Calculations on an O atom (neighbours Zn at 1.98 Å (which has 4 O), In at 2.08 Å (5 O), In at 2.13 Å (5 O), In at 2.54 Å (4 O); 3.09 Å from the defect) at an O vacancy (charge 0; the missing O was bonded to 3 In; nearest metals In at 1.9 Å, In at 2.0 Å, In at 2.1 Å, Zn at 2.9 Å and Ga at 3.4 Å) in InGaZnO4 quenched into the amorphous state at 3 K ps⁻¹ with LAK on r2SCAN geometries (remark: such values missed their lab check; a learned potential made the glass) yield a ¹⁷O NMR quadrupolar coupling parameter C_Q of -2.59 MHz and an electric-field-gradient (EFG) asymmetry η of 0.57.